Calculated properties

Calculations on Ti$_{i}$ in AlGaSb$_{2}$ in No. 115 (ordered phase of the alloy) with hybrid DFT (HSE06) (remark: a lower state may be missing; a charge may not be stable; this method missed its lab check on levels) yield an E$_{ZPL}$ (electron capture, initial charge +2) of 0.85 eV, a relaxation energy for electron capture in charge state +2 of 0.07 eV, a free-to-bound emission peak (radiative electron capture, initial q = +2) of 0.78 eV and an emission bandwidth at 300 K for electron capture by a center of charge +2 of 0.14 eV.
Calculations on rhodium at the (10-12)[1-210] symmetric tilt grain boundary in hcp ruthenium (solute swapped for a Ru atom 3.4 Å from the plane of the boundary, one per 0.69 nm² of boundary area) with DFT (r2SCAN) (remark: this method missed its lab check) yield an energy of the segregated solute minus that of the solute on a substitutional site in bulk Ru of -0.02 eV.
Calculations on the reaction Ni(tmeda)Cl* → Ni(tmeda)* + Cl* on Al-terminated Ni2Al3(10-11) (tmeda: tetramethylethylenediamine) with harmonic transition-state theory on rev-vdW-DF2 (remark: this method missed its lab check on barriers) yield a 200 °C forward rate constant, log10(k/s⁻¹) of 10.5, a 300 °C forward rate constant, log10(k/s⁻¹) of 10.9, a 400 °C forward rate constant, log10(k/s⁻¹) of 11.2 and a lg(k$_{rev}$/s⁻¹) at 300 °C, site-normalised, unit coverages of 11.0.
Calculations on Cl trapped at a vacancy of C in V2AlC in P63/mmc (Cl next to 6 V) with DFT (r2SCAN) (remark: rough, from a coarse k-mesh) yield a V$_{rel}$ of 8.7 Å^3.
With ωB97M-V//r2SCAN+rVV10, we obtain for CO adsorbed on α-quartz SiO2(0001) with 9.7 F per nm² (coverage 0.70 per nm², intact) (remark: not checked against measurements) an energy of adsorption, negative when adsorption is favorable of -0.14 eV.
Calculations on P replacing Si at the Ta-terminated WC-type TaN(0001)/C54 TiSi$_{2}$(001) coincidence interface (substituting on the most compressed Si site, one solute atom per 1.38 nm², matched at 7:19 surface cells, rotated by 4.2°, TaN strained by -1.2% and -1.8%, with a the shortest axis and c the longest) with DFT (r2SCAN) (remark: not checked against measurements; an idealized interface, with no sites tried inside the TaN; the host has moments that may be an artifact) yield an energy of the segregated solute minus that of the solute on a substitutional site in bulk TiSi$_{2}$ of 0.01 eV.
With HSE06 on r2SCAN geometries, we obtain for an In atom (bonded to 6 O; 3.89 Å from the defect) at interstitial H (charge +1; as a hydroxyl; nearest metals Ga at 2.4 Å, In at 2.5 Å, In at 2.8 Å, In at 2.9 Å and In at 3.0 Å) in In-Ga-Zn oxide (amorphous, 3:2:1 metal atomic ratio) (remark: such values missed their lab check, which had only other elements; a learned potential made the glass) a ¹¹⁵In quadrupole coupling C_Q (eQV_zz/h) of -174 MHz.
Calculations on gaseous SbMe2Ph (name: dimethyl(phenyl)antimony) with G0W0@ωB97X-D3(BJ)//ωB97X-D3(BJ) (remark: not checked against measurements) yield a negative of the energy of occupied level 14 relative to vacuum, counted from the highest, degenerate levels grouped of 19.4 eV, a negative of the energy of occupied level 15 relative to vacuum, counted from the highest, degenerate levels grouped of 21.9 eV, a negative of the energy of occupied level 16 relative to vacuum, counted from the highest, degenerate levels grouped of 22.5 eV, a negative of the energy of occupied level 17 relative to vacuum, counted from the highest, degenerate levels grouped of 23.4 eV and a negative of the energy of occupied level 18 relative to vacuum, counted from the highest, degenerate levels grouped of 26.2 eV.
Calculations on a C atom (bonded to 3 H and N; one of 6 alike) of intact adsorbed ZrCp(NMe2)3 on clean Mo(110) surface (coverage = 0.89/nm2) with RPBE ΔSCF on r2SCAN+rVV10 geometries (remark: not checked against measurements) yield a C 1s XPS chemical shift vs. C bonded to 3 H and N in gas-phase CpZr[N(CH3)2]3 (adsorbate-free surface work function added) of -0.71 eV.
Calculations on Si on S's site in free-standing monolayer 1T-ZrS2 with dielectric-dependent range-separated hybrid r2SCAN (remark: depends on the cell's size; a charge is only barely stable; such values missed their lab check) yield a donor level (+1/0) above E$_{v}$ of 1.98 eV, a donor level (+1/0) below E$_{c}$ of 0.88 eV and a (+1/0) transition level referenced to vacuum of -5.53 eV.
Calculations on Si on B's site next to a vacancy of N in BN in F-43m (charge 0, spin 1, about C3v symmetry, nucleus: N with 3 B at 1.55 to 1.57 Å and 1 Si at 1.85 Å, 1.85 Å from the atom with the most spin, mean of 3 alike) with DD-PBE0 on HSE06 geometries yield an isotropic hyperfine parameter A$_{iso}$ of ¹⁴N of 6.45 MHz, an axial part b of the ¹⁴N hyperfine interaction (A∥ = a$_{iso}$ + 2b) of 1.02 MHz, a ¹⁴N quadrupole coupling constant e²qQ/h of -1.03 MHz and an atomic spin population (Voronoi partitioning) of 0.036 electrons.
With RPBE on rescaled r2SCAN geometries, we obtain for the Br–vacancy complex in tungsten in No. 223 (ground-state W site, vacancies at equilibrium, 1 bar HBr + 1 bar H$_{2}$, ignoring compound formation) (remark: not checked against measurements) a log10 of the bromine solubility (atoms per host atom) at 100 °C of -81.2, a log10 of the bromine solubility (atoms per host atom) at 400 °C of -47.1 and a log10 of the bromine solubility (atoms per host atom) at 800 °C of -31.2.
Calculations on Ce-doped Zn$_{2}$SnO$_{4}$ (P$_{4122}$), 6.25% Ce_Zn, 1.5×10²¹ cm⁻³ (periodic neutral impurity centers of point group 2, first coordination shell of 4 O, pristine r2SCAN lattice vectors, non-SOC calculation) with DFT (r2SCAN) (remark: not checked against measurements; one dopant per cell can't show mixed charge states) yield a number of free electrons donated by each dopant atom of 1.
Calculations on a single Al adatom on Au(111) under 3% of biaxial tension with r2SCAN+rVV10 (remark: the adatom is metastable, as it's lower once it enters or rearranges the surface) yield a nearest Au neighbor distance at the minimum-energy binding site of 2.41 angstrom, a perpendicular height over the clean surface's highest atom, in the most favorable site of 1.29 angstrom, a net Bader charge at the lowest-energy adsorption site of 1.63 e and a size of the adatom's Hirshfeld spin moment at its lowest-energy binding site of 0.00 μB.
With r2SCAN-D4/SMD//B3LYP-D4, we obtain for the aqueous oxidation of the Si-H bond of SiH(GeH3)2-H (a cluster model of SiGe) by H2O2 with HCl (3 further explicit waters, etchant at 1 mol/L, its parts already together, one-step oxidation) (remark: this method missed its lab check) a free energy of the pre-reaction complex with respect to the isolated reactants at 25 °C of 31.5 kJ mol⁻¹, a Gibbs energy of the transition state relative to the separated reactants (Si-O forms, H-O forms, Si-H breaks, O-O breaks and H transfer, 25 °C) of 86.5 kJ mol⁻¹ and a free energy of the product complex with respect to the isolated reactants at 25 °C of -401.1 kJ mol⁻¹.
Calculations on atomic I adsorbed on Co/Si-terminated CoSi(100) precovered with 1.3 iPr-amd per nm² (1.56 nm² cell, iPr-amd: N,N'-diisopropylacetamidinate) with rev-vdW-DF2 (remark: this method missed its lab check on clean surfaces) yield an E$_{ad}$ (negative = bound) of -2.77 eV.